Simulation summary

anatase TiO2 (I41/amd), Au on Ti's site | r²SCAN (remark: this charge state isn't settled) | nearest-neighbour distance d_NN of Au (neighbour: O), charge +3: 1.96 Å | Au dopant offset from the lattice site at q = +3: 0.12 Å
gas-phase dissociative ionization e⁻ + WCl5(NCMe) → WCl4(NCMe) + Cl⁺ + 2 e⁻, NCMe: acetonitrile | B2GP-PLYP-D3(BJ)//ωB97X-D3(BJ) (remark: not checked against measurements) | thermochemical onset at 0 K: 15.59 eV